Simulation summary

We ran DFT-PBEsol on Au3Ag2Sn (space group R32) and found that its volume per atom is 17.7 Å3/atom.
When ordered InP0.75Sb0.25 (space group Pmm2) is calculated with DFT-PBEsol, the volume per atom is 27.5 Å3/atom.
We ran hybrid DFT (HSE06) on K4NiP2S8 (space group P-1) and found that its volume per atom is 27.1 Å3/atom.
When SnPbCd2SeTe3 (space group Pm) is calculated with DFT (r2SCAN), the volume per atom is 34.4 Å3/atom.